Simulation summary

bare Co(0001), C atom (in C2H5; bonded to 3 H and C, and to Co of the surface) of the adsorbed product of the step ZnEt2 → ZnEt* + Et*, coverage 1.19 per nm² by r²SCAN on r²SCAN+rVV10 geometries (remark: the product may have lower forms) => C Bader charge (ground state) -0.02 e, atoms-in-molecules (AIM) charge on C with the core vacancy present and its charge counted -1.10 e, gain in QTAIM electron population of the adsorbate due to the core hole (exaggerates the charge transfer) 0.57
4H-SiC, vacancy–Ge complex (V_C–Ge_Si), 4H polytype, charge 0, on the C site with 4 Si at 1.89 Å and the Si site with 4 C at 1.89 to 1.90 Å, atom: C with 3 Si at 1.87 to 1.90 Å and 1 Ge at 2.10 Å, 2.1 Å from the defect by DFT-r2SCAN (remark: the vacancy's electrons may be shared out unevenly) => net Bader charge on C in the ground state -2.40 e, change in C Bader charge relative to the perfect crystal 0.37 e
hydroxylated hexagonal La₂O₃(0001) with a surface OH concentration of 10.0 × 10¹⁴ cm⁻², C atom (in C3H9Si; bonded to 3 H and Si; one of 3 alike) of reacted SiMe3Cl (split into C3H9Si (on O) and Cl (on La)), coverage 0.83 per nm² by r²SCAN on r²SCAN+rVV10 geometries (remark: one of several forms of this termination; the surface is metastable, as it has a lower form; other products may be lower; a little less sure, as it converged slowly) => atoms-in-molecules (AIM) charge on C with the core vacancy present and its charge counted -1.39 e, gain in QTAIM electron population of the adsorbate due to the core hole (exaggerates the charge transfer) 0.11
Ru(0001), with a full layer of H in fcc hollows, C atom (in C8H21HfO4; bonded to 2 H, O and C; C-O 1.45 Å, C-C 1.51 Å) of reacted Hf(OEt)4 (turned into C8H21HfO4 (with H from the slab, on Ru)), coverage 0.63 per nm² by r²SCAN on r²SCAN+rVV10 geometries (remark: other products may be lower) => C Bader charge (ground state) 0.44 e, atoms-in-molecules (AIM) charge on C with the core vacancy present and its charge counted -0.62 e, gain in QTAIM electron population of the adsorbate due to the core hole (exaggerates the charge transfer) 0.32
hydroxylated monoclinic ZrO2(-111), with 4.5 bridging OH per nm², C atom (bonded to H and 2 N; C-N 1.33 to 1.35 Å) of intact adsorbed 1,2,4-triazole, coverage 0.75 per nm² by r²SCAN on r²SCAN+rVV10 geometries => C Bader charge (ground state) 1.07 e, atoms-in-molecules (AIM) charge on C with the core vacancy present and its charge counted -0.20 e, gain in QTAIM electron population of the adsorbate due to the core hole (exaggerates the charge transfer) 0.13
trimethylsilylated α-cristobalite SiO₂(101) (2.4 OSiMe3/nm², 2.4 OH/nm²), C atom (in a molecule with no bond to the surface; bonded to 3 C) of intact adsorbed benzaldehyde, coverage 0.61 per nm² by r²SCAN on r²SCAN+rVV10 geometries (remark: one of several forms of this termination; at best metastable, as a reacted form is lower) => C Bader charge (ground state) -0.13 e, atoms-in-molecules (AIM) charge on C with the core vacancy present and its charge counted -1.25 e, gain in QTAIM electron population of the adsorbate due to the core hole (exaggerates the charge transfer) 0.08
dimerized Si(100) (2×1) fully covered by OH/H pairs, one per dimer, with the OH groups in line along one side of the row, C atom (in a molecule with no bond to the surface; bonded to 2 N) of intact adsorbed 1,3-dimethylimidazol-2-ylidene, coverage 0.85 per nm² by r²SCAN on r²SCAN+rVV10 geometries (remark: the surface is metastable, as it has a lower form; at best metastable, as a reacted form is lower) => C Bader charge (ground state) 0.79 e
bare NiSi(010), in the setting Pnma, whose b is the shortest axis, C atom (bonded to H and 2 C, and to Si of the surface; one of 2 alike) of intact adsorbed CoCp(CO)2, coverage 0.89 per nm² by r²SCAN on r²SCAN+rVV10 geometries (remark: the thin slab distorts; the surface is metastable, as it has a lower form; partly dissociated, with a bond stretched by over 18%) => C Bader charge (ground state) -0.58 e, atoms-in-molecules (AIM) charge on C with the core vacancy present and its charge counted -1.24 e, gain in QTAIM electron population of the adsorbate due to the core hole (exaggerates the charge transfer) 0.75, range of initial-state C 1s core-level shifts among like atoms (max − min) 0.21 eV
bare Cu(111), C atom (bonded to 3 H and Si; one of 3 alike) of intact adsorbed SiMe3(NH2), coverage 1.14 per nm² by r²SCAN on r²SCAN+rVV10 geometries (remark: the hole is probably overscreened in this small cell) => atoms-in-molecules (AIM) charge on C with the core vacancy present and its charge counted -1.45 e, gain in QTAIM electron population of the adsorbate due to the core hole (exaggerates the charge transfer) 0.34
clean (111) surface of Cu₂O, C atom (bonded to 3 F and C; one of 2 alike) of intact adsorbed hexafluoroacetylacetone (enol), coverage 0.81 per nm² by r²SCAN on r²SCAN+rVV10 geometries (remark: another termination may be more stable; the surface is metastable, as it has a lower form; includes a rearrangement of the slab; at best metastable, as a reacted form is lower) => C Bader charge (ground state) 1.85 e, range of initial-state C 1s core-level shifts among like atoms (max − min) 0.23 eV
clean (100) surface of TiN, C atom (in C9H24N3Zr; bonded to 2 H, N and C; C-N 1.45 Å, C-C 1.53 Å; one of 2 alike) of the adsorbed product of the step Zr(NEtMe)4 → Zr(NEtMe)3* + NEtMe*, coverage 0.86 per nm² by r²SCAN on r²SCAN+rVV10 geometries (remark: the product may have lower forms; the hole is probably overscreened in this small cell) => atoms-in-molecules (AIM) charge on C with the core vacancy present and its charge counted -0.74 e, gain in QTAIM electron population of the adsorbate due to the core hole (exaggerates the charge transfer) 0.67
hydroxylated (010) surface of β-Ga₂O₃ with OH densities of 5.8 nm⁻² (terminal) and 5.8 nm⁻² (bridging), C atom (in C2H5Ga; bonded to 2 H, C and Ga) of the adsorbed product of the step O-H* + O-GaEt2* → (O)2GaEt* + C2H6 (earlier: GaEt3 binds at O-H and loses Et as C2H6), coverage 0.73 per nm² by r²SCAN on r²SCAN+rVV10 geometries (remark: the product may have lower forms) => C Bader charge (ground state) -0.34 e, atoms-in-molecules (AIM) charge on C with the core vacancy present and its charge counted -1.20 e, gain in QTAIM electron population of the adsorbate due to the core hole (exaggerates the charge transfer) 0.21
Pd(111) (clean surface), C atom (bonded to 3 H and Si; one of 2 alike) of intact adsorbed SiMe2(NMe2)2, coverage 0.95 per nm² by r²SCAN on r²SCAN+rVV10 geometries => C Bader charge (ground state) -0.81 e, atoms-in-molecules (AIM) charge on C with the core vacancy present and its charge counted -1.45 e, gain in QTAIM electron population of the adsorbate due to the core hole (exaggerates the charge transfer) 0.45, range of initial-state C 1s core-level shifts among like atoms (max − min) 0.17 eV
Al(111) (clean surface), C atom (bonded to H, 2 C and Hf; one of 5 alike) of intact adsorbed HfCp(NMe2)3, coverage 0.91 per nm² by r²SCAN on r²SCAN+rVV10 geometries (remark: the hole is probably overscreened in this small cell; a charge-transfer final state, so the main line may lie higher) => atoms-in-molecules (AIM) charge on C with the core vacancy present and its charge counted -1.29 e, gain in QTAIM electron population of the adsorbate due to the core hole (exaggerates the charge transfer) 0.74
RuTi (Pm3̄m), bound C–vacancy pair, with the vacancy on the Ti site,, C next to 4 Ru and 1 Ti by DFT-r2SCAN => QTAIM atomic charge q(C) -0.88 e, volume of the C atom's Bader basin 10.4 Å3
(101̄0)-oriented AlN whose outermost Al atoms each carry one OH and whose outermost N atoms each carry one H, C atom (bonded to 3 H and Al; one of 3 alike) of intact adsorbed AlMe3, coverage 1.08 per nm² by r²SCAN on r²SCAN+rVV10 geometries (remark: the surface is metastable, as it has a lower form) => C Bader charge (ground state) -0.62 e, atoms-in-molecules (AIM) charge on C with the core vacancy present and its charge counted -1.34 e, gain in QTAIM electron population of the adsorbate due to the core hole (exaggerates the charge transfer) 0.07, range of initial-state C 1s core-level shifts among like atoms (max − min) 0.50 eV
bare β-Si3N4(0001), C atom (bonded to 3 H and Al, and to Si of the surface) of intact adsorbed AlMe2(OiPr), coverage 0.67 per nm² by r²SCAN on r²SCAN+rVV10 geometries (remark: the surface is metastable, as it has a lower form; at best metastable, as a reacted form is lower) => C Bader charge (ground state) -0.77 e, atoms-in-molecules (AIM) charge on C with the core vacancy present and its charge counted -1.46 e, gain in QTAIM electron population of the adsorbate due to the core hole (exaggerates the charge transfer) 0.23
hydroxyl-terminated monoclinic HfO₂ (1̄11) (terminal OH: 2.3 nm⁻², bridging OH: 2.3 nm⁻², H₂O: 2.3 nm⁻²), C atom (in C5H7O2; bonded to O and 2 C; one of 2 alike) of reacted acetylacetone (enol) (split into C5H7O2 (on Hf) and H (on O)), coverage 0.76 per nm² by r²SCAN on r²SCAN+rVV10 geometries (remark: other products may be lower) => C Bader charge (ground state) 0.82 e, atoms-in-molecules (AIM) charge on C with the core vacancy present and its charge counted -0.34 e, gain in QTAIM electron population of the adsorbate due to the core hole (exaggerates the charge transfer) 0.16, range of initial-state C 1s core-level shifts among like atoms (max − min) 0.07 eV
hydroxylated α-Al₂O₃(0001) surface with 15.3 bridging OH groups per nm², C atom (bonded to 2 H, O and C; C-O 1.41 Å, C-C 1.52 Å; one of 3 alike) of intact adsorbed Ti(OEt)4, coverage 0.73 per nm² by r²SCAN on r²SCAN+rVV10 geometries => C Bader charge (ground state) 0.54 e, atoms-in-molecules (AIM) charge on C with the core vacancy present and its charge counted -0.54 e, gain in QTAIM electron population of the adsorbate due to the core hole (exaggerates the charge transfer) 0.09
GaN(0001), with OH on three in four of the top Ga atoms and H2O on the rest, C atom (in C2H6Al; bonded to 3 H and Al; one of 2 alike) of the adsorbed product of the step O-H* + AlMe3 → O-AlMe2* + CH4, coverage 0.95 per nm² by r²SCAN on r²SCAN+rVV10 geometries (remark: the slab has an unscreened polarization field; the surface is metastable, as it has a lower form; the product may have lower forms) => C Bader charge (ground state) -0.70 e, atoms-in-molecules (AIM) charge on C with the core vacancy present and its charge counted -1.35 e, gain in QTAIM electron population of the adsorbate due to the core hole (exaggerates the charge transfer) 0.09, range of initial-state C 1s core-level shifts among like atoms (max − min) 0.33 eV
hydroxylated (0001) surface of wurtzite ZnO with 5.6 bridging OH groups per nm², C atom (in C9H21O3Ti; bonded to H, O and 2 C; C-O 1.41 Å, C-C 1.52 Å; one of 2 alike) of the adsorbed product of the step O-H* + Ti(OiPr)4 → O-Ti(OiPr)3* + iPrOH, coverage 0.92 per nm² by r²SCAN on r²SCAN+rVV10 geometries (remark: the slab has an unscreened polarization field; the product may have lower forms) => C Bader charge (ground state) 0.60 e, atoms-in-molecules (AIM) charge on C with the core vacancy present and its charge counted -0.51 e, gain in QTAIM electron population of the adsorbate due to the core hole (exaggerates the charge transfer) 0.16, range of initial-state C 1s core-level shifts among like atoms (max − min) 0.24 eV
an extra C atom in amorphous W2C, in one cell, at the most stable site, with nearby atoms W 2.05, W 2.06, W 2.08, W 2.08, W 2.10 Å away by DFT-r2SCAN (remark: a learned potential made the glass) => atoms-in-molecules (AIM) net charge on the C atom -1.54 e, approximate partial molar volume of carbon (per atom) 7.7 Å3, maximum atomic displacement in the host (occurring for W) 0.29 Å
TaN(100) (cubic, clean, distorted), C atom (bonded to 3 H and Pt; C-Pt 2.03 Å) of intact adsorbed Pt(MeCp)Me3, coverage 0.65 per nm² by r²SCAN on r²SCAN+rVV10 geometries (remark: the thin slab distorts; the surface is metastable, as it has a lower form; partly dissociated, with a bond stretched by over 18%) => C Bader charge (ground state) -0.16 e, atoms-in-molecules (AIM) charge on C with the core vacancy present and its charge counted -1.05 e, gain in QTAIM electron population of the adsorbate due to the core hole (exaggerates the charge transfer) 0.48
bare W(110), C atom (bonded to 3 H and Si; one of 3 alike) of intact adsorbed SiMe3(NEt2), coverage 0.88 per nm² by r²SCAN on r²SCAN+rVV10 geometries => C Bader charge (ground state) -0.75 e, atoms-in-molecules (AIM) charge on C with the core vacancy present and its charge counted -1.45 e, gain in QTAIM electron population of the adsorbate due to the core hole (exaggerates the charge transfer) 0.40, range of initial-state C 1s core-level shifts among like atoms (max − min) 0.08 eV